Calculated properties

bare Pd(111), surface Pd atom (bonded to 9 Pd, and to C of the adsorbate; 0.1 Å above the adsorbate-free surface's top heavy atom) beside intact adsorbed acetylacetone (enol), coverage 0.95 per nm²
functional: r²SCAN+rVV10
lower end of the Pd–Pd bond-length range: 2.75 angstrom
longest Pd–Pd bond length: 2.84 angstrom
surface–adsorbate Pd–C bond length: 2.19 angstrom